[r2SCAN] Cr4N (Cmmm), at a pressure of 7.5 GPa: mean atomic volume = 10.1 Å^3/atom
[PBEsol] Al2GeSe (I-42d), +3% biaxial strain parallel to (001), zero out-of-plane strain (remark: doubtful): mean high-frequency relative permittivity = 11.49, directionally averaged long-wavelength refractive index = 3.390